First-principles data

Compound  Symmetry  Case  Method  Remark  ΔE_sub [eV]
YSc2InN4  Pmmm  S-on-N substitution (S_N) (next to 2 In, 2 Sc and 2 Y), substituted fraction x = 1/16  PBEsol  -  1.14
Sn2Si5Ge7  Cm  In-on-Si substitution (In_Si) (site 3 of 3), substituted fraction x = 1/10  PBEsol  doubtful: it relaxed to a cell whose proportions differ from the given one's by over 8%  0.38
C54 TiSi2  -  Nb-on-Ti substitution (Nb_Ti), substituted fraction x = 1/12  PBEsol  -  -0.02
Na3WN3  Cc  Ca-on-Na substitution (Ca_Na) (site 4 of 6), substituted fraction x = 1/12  PBE  -  -1.04